Pt5ZnAs (P4/mmm) was studied in r2SCAN, where its lattice constant a equals 3.924 Å and its lattice constant c equals 7.121 Å.
Gd-doped layered hexagonal AlN (8.33% of cation sites, layers held flat) (epitaxially strained to the (0001) plane of the wurtzite phase at -3% biaxial strain, single Al44Gd4N48 SQS) was studied in LDA (remark: not checked against measurements), where its lattice constant a equals 3.057 Å and its lattice constant c equals 5.266 Å.
hexagonal Al0.75Sc0.25N (layered, basal planes fixed flat) with 6.25% Ca cation-site occupancy and a compensating N-site vacancy fraction of 2.08% (cell and ions relaxed to zero stress, single Al33Sc12Ca3N47 SQS cell) was studied in r2SCAN (remark: not checked against measurements), where its lattice constant a equals 3.446 Å and its lattice constant c equals 4.305 Å.
rutile TiO2 with 4 interstitial H and 1 Ti vacancy in 16 formula units (lowest arrangement found, stress-free, space group C2/m, the ideal rutile cell's axes a ≤ b) was studied in LDA (remark: not checked against measurements), where its lattice constant a equals 4.572 Å, its lattice constant b equals 4.572 Å, its lattice constant c equals 2.913 Å, its volume per formula unit equals 30.44 Å³ and its largest deviation of a cell angle from 90° equals 0.7 degrees.
wurtzite GaN alloyed with Mg and Zr at 12.5% and 12.5% of the cation sites, respectively (cell and ions relaxed to zero stress, single Ga36Mg6Zr6N48 SQS cell) was studied in r2SCAN (remark: not checked against measurements), where its lattice constant a equals 3.269 Å and its lattice constant c equals 5.209 Å.
Within LDA, perovskite-phase CaTiO3 ((001) film at +3% biaxial strain, space group Pmn21, pseudocubic axes a ≤ b) (remark: not checked against measurements) is found to have a lattice constant a of 3.880 Å, a lattice constant b of 3.880 Å, a lattice constant c of 3.695 Å, a volume per formula unit of 55.63 Å³ and a mean bond angle at the anions that join octahedra of 153.0 degrees.
Within LDA, Ca-doped polar orthorhombic Hf0.5Zr0.5O2 (Pca2₁) with Ca on 3.12% of cation sites and charge-compensating vacancies on 1.56% of O sites ((111)-oriented film at +1% biaxial strain, single Zr16Hf15CaO63 special quasirandom structure) (remark: not checked against measurements) is found to have a lattice constant a of 5.218 Å, a lattice constant b of 5.026 Å and a lattice constant c of 5.049 Å.
Y-doped layered hexagonal AlN (8.33% of cation sites, layers held flat) (cell and ions relaxed to zero stress, single Al44Y4N48 SQS cell) was studied in r2SCAN (remark: not checked against measurements), where its lattice constant a equals 3.353 Å and its lattice constant c equals 4.247 Å.
AlN (wurtzite), Y content 8.33% of cation sites ((0001)-oriented film at +3% biaxial strain, single Al44Y4N48 special quasirandom structure) was studied in PBEsol (remark: not checked against measurements), where its lattice constant a equals 3.269 Å and its lattice constant c equals 4.902 Å.
Within LDA, magnesium and hafnium co-doped GaN, rocksalt phase, at 12.5% and 12.5% of the cation sites, respectively (cell and ions relaxed to zero stress, single Ga36Mg6Hf6N48 SQS cell) (remark: not checked against measurements) is found to have a lattice constant a of 4.249 Å.
Within LDA, hafnium-doped wurtzite AlN (18.8% of the cation sites) with 6.25% compensating cation vacancies (cell and ions relaxed to zero stress, single Al36Hf9N48 SQS cell) (remark: not checked against measurements) is found to have a lattice constant a of 3.203 Å and a lattice constant c of 4.892 Å.
Within LDA, rs-Zn0.67Mg0.33O with 2.08% Sn and 2.08% charge-compensating vacancies on the cation sites (cell and ions relaxed to zero stress, single Zn30Mg16SnO48 SQS cell) (remark: not checked against measurements) is found to have a lattice constant a of 4.203 Å.
Within r2SCAN, Ca4Rh3H12 (Im-3m) is found to have a lattice constant a of 7.259 Å.
lithium and scandium co-doped ZnO, rocksalt phase, at 25% and 25% of the cation sites, respectively (cell and ions relaxed to zero stress, single Zn24Li12Sc12O48 SQS cell) was studied in r2SCAN (remark: not checked against measurements), where its lattice constant a equals 4.290 Å.
Within r2SCAN, the noncentrosymmetric orthorhombic Pca2₁ polymorph of Hf0.5Zr0.5O2 ((001)-oriented film at +1% biaxial strain, single Hf16Zr16O64 special quasirandom structure) (remark: not checked against measurements) is found to have a lattice constant a of 5.319 Å, a lattice constant b of 5.101 Å and a lattice constant c of 5.049 Å.
Within PBEsol, Ca-doped polar orthorhombic Hf0.5Zr0.5O2 (Pca2₁) with Ca on 6.25% of cation sites and charge-compensating vacancies on 3.12% of O sites ((111)-oriented film at +2% biaxial strain, single Hf15Zr15Ca2O62 special quasirandom structure) (remark: not checked against measurements) is found to have a lattice constant a of 5.279 Å, a lattice constant b of 5.083 Å and a lattice constant c of 5.127 Å.